Calculated properties

Li2CuPSe4 (space group I-4, #82) was studied in DFT-r2SCAN, where its density equals 3.99 g/cm³, its energy above competing phases equals 27 meV/atom and its cohesive energy equals 3.24 eV/atom. PdAu2Se (space group Cmcm, #63) was studied in DFT-r2SCAN, where its density equals 13.01 g/cm³, its cohesive energy equals 3.37 eV/atom and its states at Fermi level equals 0.334 per eV per atom. Ca6VMo5O24 (space group P-1) was studied in r2SCAN+U, where its density equals 4.12 g/cm³ and its energy above competing phases equals 23 meV/atom. Ba12Mn23BeP24 (space group I222, #23) was studied in HSEsol, where its density equals 4.80 g/cm³ and its energy above competing phases equals 8 meV/atom. PdAl2 (space group I4/mmm, #139) was studied in DFT-r2SCAN, where its density equals 5.95 g/cm³, its energy above competing phases equals 83 meV/atom, its cohesive energy equals 4.35 eV/atom and its states at Fermi level equals 0.21 per eV per atom. Within DFT-r2SCAN, Ta3Fe4AlSb2 (space group Imm2, #44) is found to have a density of 11.14 g/cm³, an energy above competing phases of 138 meV/atom and a cohesive energy of 5.21 eV/atom. Within r2SCAN+U, Sr2Ca3V3O13 (space group P-6, #174) is found to have a density of 3.60 g/cm³ and an energy above competing phases of 17 meV/atom. Within DFT-r2SCAN, WSb2O6 (space group Pc, #7) is found to have a density of 6.77 g/cm³, an energy above competing phases of -22 meV/atom and a cohesive energy of 5.18 eV/atom. In the lab, WSb2O6 (tungstibite, P21212) shows a density of 6.9 g/cm³ (single crystal). Within r2SCAN+rVV10, CdZn15 (space group P-6m2) is found to have a density of 7.75 g/cm³, an energy above competing phases of 26 meV/atom, a cohesive energy of 1.63 eV/atom and a states at Fermi level of 0.19 per eV per atom. PbNiO3 (space group R3c) was studied in r2SCAN+U, where its density equals 8.81 g/cm³ and its energy above competing phases equals -19 meV/atom. Within DFT-r2SCAN, Cs7KZr4Ti6Ge6O35Te (space group P1) is found to have a density of 4.31 g/cm³, an energy above competing phases of 45 meV/atom and a cohesive energy of 5.69 eV/atom. Within DFT-r2SCAN, KSr3SbO6 (space group R-3c, #167) is found to have a density of 5.11 g/cm³, an energy above competing phases of -1 meV/atom and a cohesive energy of 4.85 eV/atom.